Boltzmann equation in r2SCAN, with Ga's mass set to 27 predicts that Sr3Ga3TaSi2O14 [P321] (temperature: 300, mass of: Ga, mass: 27.0) has a mean lattice thermal conductivity at 300 K by the Boltzmann equation in r2SCAN, with one element's mass changed of 1.85 W/(m K), a lattice thermal conductivity in its best direction at 300 K by the Boltzmann equation in r2SCAN, with one element's mass changed of 2.34 W/(m K), a lattice thermal conductivity in its worst direction at 300 K by the Boltzmann equation in r2SCAN, with one element's mass changed of 1.61 W/(m K), a ratio of the best direction's lattice thermal conductivity to the worst's at 300 K by the Boltzmann equation in r2SCAN, with one element's mass changed of 1.46, a mean lattice thermal conductivity with one isotope of each element at 300 K by the Boltzmann equation in r2SCAN, with one element's mass changed of 1.87 W/(m K) and a mean width of the phonons, as a share of their frequency, at 300 K by the Boltzmann equation in r2SCAN, with one element's mass changed of 2.83 %.
Boltzmann equation in r2SCAN, with Ba's mass set to 34.3 gives Ba2YGaTe5 [Cmc21, no. 36] (temperature: 300, mass of: Ba, mass: 34.3) a mean lattice thermal conductivity at 300 K by the Boltzmann equation in r2SCAN, with one element's mass changed of 1.51 W/(m K), a lattice thermal conductivity in its best direction at 300 K by the Boltzmann equation in r2SCAN, with one element's mass changed of 2.95 W/(m K), a lattice thermal conductivity in its worst direction at 300 K by the Boltzmann equation in r2SCAN, with one element's mass changed of 0.71 W/(m K), a ratio of the best direction's lattice thermal conductivity to the worst's at 300 K by the Boltzmann equation in r2SCAN, with one element's mass changed of 4.14, a mean lattice thermal conductivity with one isotope of each element at 300 K by the Boltzmann equation in r2SCAN, with one element's mass changed of 1.52 W/(m K) and a mean width of the phonons, as a share of their frequency, at 300 K by the Boltzmann equation in r2SCAN, with one element's mass changed of 2.09 %.
Boltzmann equation in r2SCAN+rVV10, with Mg's mass set to 112.4 gives Mg3ZnSe4 [P-43m, no. 215] (temperature: 300, mass of: Mg, mass: 112.4) a mean lattice thermal conductivity at 300 K by the Boltzmann equation in r2SCAN, with one element's mass changed of 10.26 W/(m K), a lattice thermal conductivity in its best direction at 300 K by the Boltzmann equation in r2SCAN, with one element's mass changed of 10.26 W/(m K), a lattice thermal conductivity in its worst direction at 300 K by the Boltzmann equation in r2SCAN, with one element's mass changed of 10.26 W/(m K), a ratio of the best direction's lattice thermal conductivity to the worst's at 300 K by the Boltzmann equation in r2SCAN, with one element's mass changed of 1.00, a mean lattice thermal conductivity with one isotope of each element at 300 K by the Boltzmann equation in r2SCAN, with one element's mass changed of 10.78 W/(m K) and a mean width of the phonons, as a share of their frequency, at 300 K by the Boltzmann equation in r2SCAN, with one element's mass changed of 1.26 %.
Boltzmann equation in r2SCAN, with Al's mass set to 69.7 gives Ga2AlN3 [Cmc21] (temperature: 300, grain: 20, mass of: Al, mass: 69.7) a mean lattice thermal conductivity at 300 K by the Boltzmann equation in r2SCAN, with one element's mass changed of 199.60 W/(m K), a lattice thermal conductivity in its best direction at 300 K by the Boltzmann equation in r2SCAN, with one element's mass changed of 209.84 W/(m K), a lattice thermal conductivity in its worst direction at 300 K by the Boltzmann equation in r2SCAN, with one element's mass changed of 185.97 W/(m K), a ratio of the best direction's lattice thermal conductivity to the worst's at 300 K by the Boltzmann equation in r2SCAN, with one element's mass changed of 1.13, a mean lattice thermal conductivity with one isotope of each element at 300 K by the Boltzmann equation in r2SCAN, with one element's mass changed of 239.19 W/(m K) and a mean width of the phonons, as a share of their frequency, at 300 K by the Boltzmann equation in r2SCAN, with one element's mass changed of 0.21 %.
Boltzmann equation in r2SCAN, with As's mass set to 209 predicts that Al4As2O9 [Pbam, no. 55] (temperature: 300, mass of: As, mass: 209.0) has a mean lattice thermal conductivity at 300 K by the Boltzmann equation in r2SCAN, with one element's mass changed of 15.93 W/(m K), a lattice thermal conductivity in its best direction at 300 K by the Boltzmann equation in r2SCAN, with one element's mass changed of 19.99 W/(m K), a lattice thermal conductivity in its worst direction at 300 K by the Boltzmann equation in r2SCAN, with one element's mass changed of 12.71 W/(m K), a ratio of the best direction's lattice thermal conductivity to the worst's at 300 K by the Boltzmann equation in r2SCAN, with one element's mass changed of 1.57, a mean lattice thermal conductivity with one isotope of each element at 300 K by the Boltzmann equation in r2SCAN, with one element's mass changed of 15.97 W/(m K) and a mean width of the phonons, as a share of their frequency, at 300 K by the Boltzmann equation in r2SCAN, with one element's mass changed of 0.92 %.
Boltzmann equation in r2SCAN, with Sr's mass set to 138.9 gives SrLa2Te4 [I-42d] (temperature: 300, mass of: Sr, mass: 138.9) a mean lattice thermal conductivity at 300 K by the Boltzmann equation in r2SCAN, with one element's mass changed of 1.01 W/(m K), a lattice thermal conductivity in its best direction at 300 K by the Boltzmann equation in r2SCAN, with one element's mass changed of 1.01 W/(m K), a lattice thermal conductivity in its worst direction at 300 K by the Boltzmann equation in r2SCAN, with one element's mass changed of 1.01 W/(m K), a ratio of the best direction's lattice thermal conductivity to the worst's at 300 K by the Boltzmann equation in r2SCAN, with one element's mass changed of 1.01, a mean lattice thermal conductivity with one isotope of each element at 300 K by the Boltzmann equation in r2SCAN, with one element's mass changed of 1.02 W/(m K) and a mean width of the phonons, as a share of their frequency, at 300 K by the Boltzmann equation in r2SCAN, with one element's mass changed of 1.96 %.
Boltzmann equation in r2SCAN, with Ca's mass set to 10 predicts that CaGa4O7 [C2/c, no. 15] (temperature: 300, mass of: Ca, mass: 10.0) has a mean lattice thermal conductivity at 300 K by the Boltzmann equation in r2SCAN, with one element's mass changed of 8.03 W/(m K), a lattice thermal conductivity in its best direction at 300 K by the Boltzmann equation in r2SCAN, with one element's mass changed of 10.83 W/(m K), a lattice thermal conductivity in its worst direction at 300 K by the Boltzmann equation in r2SCAN, with one element's mass changed of 6.54 W/(m K), a ratio of the best direction's lattice thermal conductivity to the worst's at 300 K by the Boltzmann equation in r2SCAN, with one element's mass changed of 1.65, a mean lattice thermal conductivity with one isotope of each element at 300 K by the Boltzmann equation in r2SCAN, with one element's mass changed of 8.08 W/(m K) and a mean width of the phonons, as a share of their frequency, at 300 K by the Boltzmann equation in r2SCAN, with one element's mass changed of 1.28 %.
Boltzmann equation in r2SCAN, with Mg's mass set to 65.4 gives double perovskite Ba2MgWO6 [Fm-3m, no. 225] (temperature: 300, mass of: Mg, mass: 65.4) a mean lattice thermal conductivity at 300 K by the Boltzmann equation in r2SCAN, with one element's mass changed of 6.64 W/(m K), a lattice thermal conductivity in its best direction at 300 K by the Boltzmann equation in r2SCAN, with one element's mass changed of 6.64 W/(m K), a lattice thermal conductivity in its worst direction at 300 K by the Boltzmann equation in r2SCAN, with one element's mass changed of 6.64 W/(m K), a ratio of the best direction's lattice thermal conductivity to the worst's at 300 K by the Boltzmann equation in r2SCAN, with one element's mass changed of 1.00, a mean lattice thermal conductivity with one isotope of each element at 300 K by the Boltzmann equation in r2SCAN, with one element's mass changed of 6.73 W/(m K) and a mean width of the phonons, as a share of their frequency, at 300 K by the Boltzmann equation in r2SCAN, with one element's mass changed of 1.39 %.
Boltzmann equation in r2SCAN, with Li's mass set to 1 predicts that LiMn(PO4)(OH) [P-1] (temperature: 300, mass of: Li, mass: 1.0) (remark: without scattering by spins) has a mean lattice thermal conductivity at 300 K by the Boltzmann equation in r2SCAN, with one element's mass changed of 7.40 W/(m K), a lattice thermal conductivity in its best direction at 300 K by the Boltzmann equation in r2SCAN, with one element's mass changed of 9.29 W/(m K), a lattice thermal conductivity in its worst direction at 300 K by the Boltzmann equation in r2SCAN, with one element's mass changed of 5.98 W/(m K), a ratio of the best direction's lattice thermal conductivity to the worst's at 300 K by the Boltzmann equation in r2SCAN, with one element's mass changed of 1.55, a mean lattice thermal conductivity with one isotope of each element at 300 K by the Boltzmann equation in r2SCAN, with one element's mass changed of 7.41 W/(m K) and a lattice thermal conductivity along a at 300 K by the Boltzmann equation in r2SCAN, with one element's mass changed of 7.64 W/(m K).
Boltzmann equation in r2SCAN, with Hg's mass set to 112.4 gives MgHgZn2O4 [I-42m, no. 121] (temperature: 300, mass of: Hg, mass: 112.4) a mean lattice thermal conductivity at 300 K by the Boltzmann equation in r2SCAN, with one element's mass changed of 4.66 W/(m K), a lattice thermal conductivity in its best direction at 300 K by the Boltzmann equation in r2SCAN, with one element's mass changed of 5.37 W/(m K), a lattice thermal conductivity in its worst direction at 300 K by the Boltzmann equation in r2SCAN, with one element's mass changed of 3.24 W/(m K), a ratio of the best direction's lattice thermal conductivity to the worst's at 300 K by the Boltzmann equation in r2SCAN, with one element's mass changed of 1.66, a mean lattice thermal conductivity with one isotope of each element at 300 K by the Boltzmann equation in r2SCAN, with one element's mass changed of 4.77 W/(m K) and a mean width of the phonons, as a share of their frequency, at 300 K by the Boltzmann equation in r2SCAN, with one element's mass changed of 2.30 %.
Boltzmann equation in r2SCAN, with Cd's mass set to 200.6 predicts that Hg3CdTe4 [P-43m, no. 215] (temperature: 300, mass of: Cd, mass: 200.6) (remark: without scattering by electrons) has a mean lattice thermal conductivity at 300 K by the Boltzmann equation in r2SCAN, with one element's mass changed of 0.91 W/(m K), a lattice thermal conductivity in its best direction at 300 K by the Boltzmann equation in r2SCAN, with one element's mass changed of 0.91 W/(m K), a lattice thermal conductivity in its worst direction at 300 K by the Boltzmann equation in r2SCAN, with one element's mass changed of 0.91 W/(m K), a ratio of the best direction's lattice thermal conductivity to the worst's at 300 K by the Boltzmann equation in r2SCAN, with one element's mass changed of 1.00, a mean lattice thermal conductivity with one isotope of each element at 300 K by the Boltzmann equation in r2SCAN, with one element's mass changed of 0.92 W/(m K) and a lattice thermal conductivity along a at 300 K by the Boltzmann equation in r2SCAN, with one element's mass changed of 0.91 W/(m K).
Boltzmann equation in r2SCAN, with In's mass set to 24.3 predicts that Mg2InSbN4 [Pmn21, no. 31] (temperature: 300, mass of: In, mass: 24.3) has a mean lattice thermal conductivity at 300 K by the Boltzmann equation in r2SCAN, with one element's mass changed of 52.70 W/(m K), a lattice thermal conductivity in its best direction at 300 K by the Boltzmann equation in r2SCAN, with one element's mass changed of 57.52 W/(m K), a lattice thermal conductivity in its worst direction at 300 K by the Boltzmann equation in r2SCAN, with one element's mass changed of 44.93 W/(m K), a ratio of the best direction's lattice thermal conductivity to the worst's at 300 K by the Boltzmann equation in r2SCAN, with one element's mass changed of 1.28, a mean lattice thermal conductivity with one isotope of each element at 300 K by the Boltzmann equation in r2SCAN, with one element's mass changed of 54.91 W/(m K) and a mean width of the phonons, as a share of their frequency, at 300 K by the Boltzmann equation in r2SCAN, with one element's mass changed of 0.39 %.
Boltzmann equation in r2SCAN+D4, with Se's mass set to 127.6 gives SiSe [Cmc21, no. 36] (temperature: 300, mass of: Se, mass: 127.6) a mean lattice thermal conductivity at 300 K by the Boltzmann equation in r2SCAN, with one element's mass changed of 8.65 W/(m K), a lattice thermal conductivity in its best direction at 300 K by the Boltzmann equation in r2SCAN, with one element's mass changed of 12.50 W/(m K), a lattice thermal conductivity in its worst direction at 300 K by the Boltzmann equation in r2SCAN, with one element's mass changed of 0.97 W/(m K), a ratio of the best direction's lattice thermal conductivity to the worst's at 300 K by the Boltzmann equation in r2SCAN, with one element's mass changed of 12.93, a mean lattice thermal conductivity with one isotope of each element at 300 K by the Boltzmann equation in r2SCAN, with one element's mass changed of 8.99 W/(m K) and a mean width of the phonons, as a share of their frequency, at 300 K by the Boltzmann equation in r2SCAN, with one element's mass changed of 1.50 %.
Boltzmann equation in r2SCAN, with Os's mass set to 101.1 gives OsGe [P213, no. 198] (temperature: 300, mass of: Os, mass: 101.1) a mean lattice thermal conductivity at 300 K by the Boltzmann equation in r2SCAN, with one element's mass changed of 10.84 W/(m K), a lattice thermal conductivity in its best direction at 300 K by the Boltzmann equation in r2SCAN, with one element's mass changed of 10.84 W/(m K), a lattice thermal conductivity in its worst direction at 300 K by the Boltzmann equation in r2SCAN, with one element's mass changed of 10.84 W/(m K), a ratio of the best direction's lattice thermal conductivity to the worst's at 300 K by the Boltzmann equation in r2SCAN, with one element's mass changed of 1.00, a mean lattice thermal conductivity with one isotope of each element at 300 K by the Boltzmann equation in r2SCAN, with one element's mass changed of 11.09 W/(m K) and a mean width of the phonons, as a share of their frequency, at 300 K by the Boltzmann equation in r2SCAN, with one element's mass changed of 0.74 %.
Boltzmann equation in r2SCAN, with Na's mass set to 6.9 predicts that jadeite (NaAlSi2O6) (temperature: 300, mass of: Na, mass: 6.9) has a mean lattice thermal conductivity at 300 K by the Boltzmann equation in r2SCAN, with one element's mass changed of 13.29 W/(m K), a lattice thermal conductivity in its best direction at 300 K by the Boltzmann equation in r2SCAN, with one element's mass changed of 17.76 W/(m K), a lattice thermal conductivity in its worst direction at 300 K by the Boltzmann equation in r2SCAN, with one element's mass changed of 10.70 W/(m K), a ratio of the best direction's lattice thermal conductivity to the worst's at 300 K by the Boltzmann equation in r2SCAN, with one element's mass changed of 1.66, a mean lattice thermal conductivity with one isotope of each element at 300 K by the Boltzmann equation in r2SCAN, with one element's mass changed of 13.31 W/(m K) and a mean width of the phonons, as a share of their frequency, at 300 K by the Boltzmann equation in r2SCAN, with one element's mass changed of 1.20 %.
Boltzmann equation in r2SCAN, with Ca's mass set to 137 predicts that Ca2HfO4 [Pbam, no. 55] (temperature: 300, mass of: Ca, mass: 137.0) has a mean lattice thermal conductivity at 300 K by the Boltzmann equation in r2SCAN, with one element's mass changed of 7.93 W/(m K), a lattice thermal conductivity in its best direction at 300 K by the Boltzmann equation in r2SCAN, with one element's mass changed of 11.19 W/(m K), a lattice thermal conductivity in its worst direction at 300 K by the Boltzmann equation in r2SCAN, with one element's mass changed of 6.25 W/(m K), a ratio of the best direction's lattice thermal conductivity to the worst's at 300 K by the Boltzmann equation in r2SCAN, with one element's mass changed of 1.79, a mean lattice thermal conductivity with one isotope of each element at 300 K by the Boltzmann equation in r2SCAN, with one element's mass changed of 8.04 W/(m K) and a mean width of the phonons, as a share of their frequency, at 300 K by the Boltzmann equation in r2SCAN, with one element's mass changed of 2.19 %.
Boltzmann equation in r2SCAN, with W's mass set to 127.6 predicts that inverse trirutile Cr2WO6 [P42/mnm] (temperature: 300, mass of: W, mass: 127.6) (remark: without scattering by spins) has a mean lattice thermal conductivity at 300 K by the Boltzmann equation in r2SCAN, with one element's mass changed of 25.66 W/(m K), a lattice thermal conductivity in its best direction at 300 K by the Boltzmann equation in r2SCAN, with one element's mass changed of 26.03 W/(m K), a lattice thermal conductivity in its worst direction at 300 K by the Boltzmann equation in r2SCAN, with one element's mass changed of 25.48 W/(m K), a ratio of the best direction's lattice thermal conductivity to the worst's at 300 K by the Boltzmann equation in r2SCAN, with one element's mass changed of 1.02, a mean lattice thermal conductivity with one isotope of each element at 300 K by the Boltzmann equation in r2SCAN, with one element's mass changed of 25.92 W/(m K) and a lattice thermal conductivity along a at 300 K by the Boltzmann equation in r2SCAN, with one element's mass changed of 25.48 W/(m K).
Boltzmann equation in r2SCAN, with Ba's mass set to 27 gives BaTi2O5 [C2, no. 5] (temperature: 300, mass of: Ba, mass: 27.0) a mean lattice thermal conductivity at 300 K by the Boltzmann equation in r2SCAN, with one element's mass changed of 3.57 W/(m K), a lattice thermal conductivity in its best direction at 300 K by the Boltzmann equation in r2SCAN, with one element's mass changed of 3.92 W/(m K), a lattice thermal conductivity in its worst direction at 300 K by the Boltzmann equation in r2SCAN, with one element's mass changed of 3.03 W/(m K), a ratio of the best direction's lattice thermal conductivity to the worst's at 300 K by the Boltzmann equation in r2SCAN, with one element's mass changed of 1.29, a mean lattice thermal conductivity with one isotope of each element at 300 K by the Boltzmann equation in r2SCAN, with one element's mass changed of 3.58 W/(m K) and a mean width of the phonons, as a share of their frequency, at 300 K by the Boltzmann equation in r2SCAN, with one element's mass changed of 3.41 %.
Boltzmann equation in r2SCAN+rVV10, with Cd's mass set to 65.4 predicts that BaCdSbF [P4/nmm, no. 129] (temperature: 300, mass of: Cd, mass: 65.4) has a mean lattice thermal conductivity at 300 K by the Boltzmann equation in r2SCAN, with one element's mass changed of 2.87 W/(m K), a lattice thermal conductivity in its best direction at 300 K by the Boltzmann equation in r2SCAN, with one element's mass changed of 3.28 W/(m K), a lattice thermal conductivity in its worst direction at 300 K by the Boltzmann equation in r2SCAN, with one element's mass changed of 2.05 W/(m K), a ratio of the best direction's lattice thermal conductivity to the worst's at 300 K by the Boltzmann equation in r2SCAN, with one element's mass changed of 1.60, a mean lattice thermal conductivity with one isotope of each element at 300 K by the Boltzmann equation in r2SCAN, with one element's mass changed of 2.88 W/(m K) and a mean width of the phonons, as a share of their frequency, at 300 K by the Boltzmann equation in r2SCAN, with one element's mass changed of 2.41 %.
Boltzmann equation in r2SCAN, with La's mass set to 45 gives beta-LaSc3(BO3)4 [R32] (temperature: 300, mass of: La, mass: 45.0) a mean lattice thermal conductivity at 300 K by the Boltzmann equation in r2SCAN, with one element's mass changed of 3.57 W/(m K), a lattice thermal conductivity in its best direction at 300 K by the Boltzmann equation in r2SCAN, with one element's mass changed of 3.61 W/(m K), a lattice thermal conductivity in its worst direction at 300 K by the Boltzmann equation in r2SCAN, with one element's mass changed of 3.50 W/(m K), a ratio of the best direction's lattice thermal conductivity to the worst's at 300 K by the Boltzmann equation in r2SCAN, with one element's mass changed of 1.03, a mean lattice thermal conductivity with one isotope of each element at 300 K by the Boltzmann equation in r2SCAN, with one element's mass changed of 3.61 W/(m K) and a mean width of the phonons, as a share of their frequency, at 300 K by the Boltzmann equation in r2SCAN, with one element's mass changed of 2.39 %.
Boltzmann equation in r2SCAN, with Te's mass set to 70 predicts that CuGa2AsTe2 [I-4m2] (temperature: 300, mass of: Te, mass: 70.0) has a mean lattice thermal conductivity at 300 K by the Boltzmann equation in r2SCAN, with one element's mass changed of 13.21 W/(m K), a lattice thermal conductivity in its best direction at 300 K by the Boltzmann equation in r2SCAN, with one element's mass changed of 14.79 W/(m K), a lattice thermal conductivity in its worst direction at 300 K by the Boltzmann equation in r2SCAN, with one element's mass changed of 10.04 W/(m K), a ratio of the best direction's lattice thermal conductivity to the worst's at 300 K by the Boltzmann equation in r2SCAN, with one element's mass changed of 1.47, a mean lattice thermal conductivity with one isotope of each element at 300 K by the Boltzmann equation in r2SCAN, with one element's mass changed of 13.38 W/(m K) and a mean width of the phonons, as a share of their frequency, at 300 K by the Boltzmann equation in r2SCAN, with one element's mass changed of 1.27 %.
Boltzmann equation in r2SCAN, with Cd's mass set to 200.6 predicts that Cd2GeS4 [I-42m] (temperature: 300, mass of: Cd, mass: 200.6) has a mean lattice thermal conductivity at 300 K by the Boltzmann equation in r2SCAN, with one element's mass changed of 3.68 W/(m K), a lattice thermal conductivity in its best direction at 300 K by the Boltzmann equation in r2SCAN, with one element's mass changed of 4.43 W/(m K), a lattice thermal conductivity in its worst direction at 300 K by the Boltzmann equation in r2SCAN, with one element's mass changed of 3.31 W/(m K), a ratio of the best direction's lattice thermal conductivity to the worst's at 300 K by the Boltzmann equation in r2SCAN, with one element's mass changed of 1.34, a mean lattice thermal conductivity with one isotope of each element at 300 K by the Boltzmann equation in r2SCAN, with one element's mass changed of 3.75 W/(m K) and a mean width of the phonons, as a share of their frequency, at 300 K by the Boltzmann equation in r2SCAN, with one element's mass changed of 1.67 %.
Boltzmann equation in r2SCAN, with Zn's mass set to 183.8 gives monoclinic ZnWO4 (temperature: 300, mass of: Zn, mass: 183.8) a mean lattice thermal conductivity at 300 K by the Boltzmann equation in r2SCAN, with one element's mass changed of 3.93 W/(m K), a lattice thermal conductivity in its best direction at 300 K by the Boltzmann equation in r2SCAN, with one element's mass changed of 5.84 W/(m K), a lattice thermal conductivity in its worst direction at 300 K by the Boltzmann equation in r2SCAN, with one element's mass changed of 2.22 W/(m K), a ratio of the best direction's lattice thermal conductivity to the worst's at 300 K by the Boltzmann equation in r2SCAN, with one element's mass changed of 2.63, a mean lattice thermal conductivity with one isotope of each element at 300 K by the Boltzmann equation in r2SCAN, with one element's mass changed of 3.99 W/(m K) and a mean width of the phonons, as a share of their frequency, at 300 K by the Boltzmann equation in r2SCAN, with one element's mass changed of 2.23 %.
Boltzmann equation in r2SCAN+rVV10, with Cd's mass set to 200.6 predicts that MgCd2Se3 [Imm2, no. 44] (temperature: 300, mass of: Cd, mass: 200.6) has a mean lattice thermal conductivity at 300 K by the Boltzmann equation in r2SCAN, with one element's mass changed of 4.04 W/(m K), a lattice thermal conductivity in its best direction at 300 K by the Boltzmann equation in r2SCAN, with one element's mass changed of 4.75 W/(m K), a lattice thermal conductivity in its worst direction at 300 K by the Boltzmann equation in r2SCAN, with one element's mass changed of 3.31 W/(m K), a ratio of the best direction's lattice thermal conductivity to the worst's at 300 K by the Boltzmann equation in r2SCAN, with one element's mass changed of 1.43, a mean lattice thermal conductivity with one isotope of each element at 300 K by the Boltzmann equation in r2SCAN, with one element's mass changed of 4.12 W/(m K) and a mean width of the phonons, as a share of their frequency, at 300 K by the Boltzmann equation in r2SCAN, with one element's mass changed of 1.82 %.